[r²SCAN disordered spins] hexagonal Ni₂MnS₃ (space group P6₃/mmc), transition: Néel: mean-field Néel temperature T_N from disordered spin configurations = 888 K